Formula	Case	Theory	Remark	ΔE_uptake of the ligand [eV]
α-AlF3(01-12) with a single AlF3 ad-unit	reaction AlBr* + F* + HBr(g) → AlBr2* + HF(g) at the added Al atom (originally bonded to 5 F), in-plane supercell area: 1.92 nm2	rev-vdW-DF2//r2SCAN+rVV10	not checked against measurements; a state may be metastable	0.42
F-terminated α-Al2O3(0001) (15.3 F/nm²)	reaction Al(acac)* + F* + Hacac(g) → Al(acac)2* + HF(g) at a top Al atom (originally bonded to 3 O and 3 F), in-plane supercell area: 1.37 nm2	RPBE//r2SCAN+rVV10	not checked against measurements; a state may be metastable	-0.56
β-Ga2O3 (010), clean surface	reaction Ga(Me2amd)2* + H(Me2amd)(g) → Ga(Me2amd)3* + H* (on O) (Me2amd = N,N'-dimethylacetamidinate) at a top Ga atom (originally bonded to 3 O), in-plane supercell area: 1.37 nm2	RPBE//r2SCAN+rVV10	not checked against measurements; a state may be metastable; crowded by its periodic images; the surface is metastable, as it has a lower form	0.62
HfF4(100) slab with one more HfF4 unit	reaction HfBr* + F* + HBr(g) → HfBr2* + HF(g) at the added Hf atom (originally bonded to 6 F), in-plane supercell area: 1.52 nm2	rev-vdW-DF2//r2SCAN+rVV10	not checked against measurements	0.25